Formula, System, Functional, Remark, IP [eV]
WS2, sheet, DFT (LDA), -, 5.95
BiSbTe3, nanosheet, DFT (LDA), -, 5.32
ScBiSe2Te, "nanosheet, bilayer, parallel stacking, Te over Sc", DFT (r2SCAN), doubtful, 6.53
InGaSeTe, "nanosheet, bilayer, parallel stacking, Se over Te", HSE06@PBE, doubtful, 5.27
InS, "nanosheet, 2L, θ = 180°, S atop S", hybrid DFT (HSE06), -, 6.72
BiSbSe3, "nanosheet, bilayer, parallel stacking, Se above subsurface Se", rev-vdW-DF2, doubtful, 5.60
SnS2, "nanosheet, bilayer, parallel stacking, S over Sn", revPBE+D3, -, 6.64
GeBrI, "nanosheet, bilayer, 180° twist, I on top of Ge", rev-vdW-DF2, doubtful, 6.60